monoclinic Na₃Sc₂USe₆ (C2/m)
functional: DFT (r2SCAN)
electron density of states mass: 0.81 m_e
effective density of conduction states at 300 K: 1.8e+19 per cm³
distance to the next conduction band of its spin: 0.31 eV
distance to the conduction bottom of the other spin: 0.17 eV
hole mass: 4.6 m_e
hole density of states mass: 4.5 m_e

monoclinic Sc₃NpS₆ (P2₁/m)
functional: DFT (r2SCAN)
electron density of states mass: 0.98 m_e
effective density of conduction states at 300 K: 2.4e+19 per cm³
distance to the next conduction band of its spin: 0.23 eV
distance to the conduction bottom of the other spin: 0.12 eV
hole mass: 1.6 m_e
hole density of states mass: 1.5 m_e